DFT results

α-B [R-3m], -2.4% biaxial strain in the (10-10) plane, other dimensions held by DFT-PBEsol -> static εr 9.7; vs experiment: unstrained B (β-B, R-3m): static permittivity 13 (at 0.5 MHz)
MoW3S6Se2 [Cm], +0.8% uniaxial strain along [001] by PBE+D3(BJ) -> a-axis lattice constant 25.15 Å, b-axis length 3.178 Å, cell parameter along the c axis 5.557 Å, theoretical density 7.649 g cm⁻³, average nearest-neighbor distance ⟨dNN⟩ 2.427 Å, shortest S nearest-neighbour distance 2.400 Å